At the DFT (PBEsol) level, Si diffusion along the coincident-site Cu(111)/Si₃N₄(0001) heterointerface (β-Si₃N₄) (9:1 coincidence cell, rotation angle 0°, Si₃N₄ strained by -0.3% and -0.3%) (remark: the same calculation in r2SCAN missed its lab check; an idealized interface) shows a migration barrier of the pair of substitutional Si and a vacancy on Cu sites (along [-101]) of 1.32 eV and a migration barrier of the pair of substitutional Si and a vacancy on Cu sites (along [1-21]) of 1.32 eV.